Computed values

Calculations on orthorhombic ordered Ta0.5Nb0.5 [Cmmm] with DFT-PBEsol yield a lattice parameter a of 3.271 Å, a cell length b of 4.647 Å, a c-axis length of 4.631 Å, a crystallographic density D_x of 12.92 g/cm³, an average nearest-neighbor distance ⟨d_NN⟩ of 2.835 Å and a minimum interatomic distance of 2.835 Å.

Measurements on CsI (Pm-3m) find an electron affinity of 0.1 eV. With DFT-PBE, we obtain for CsCl-type CsI(110) (d_slab = 16.5 Å) an EA of 1.59 eV.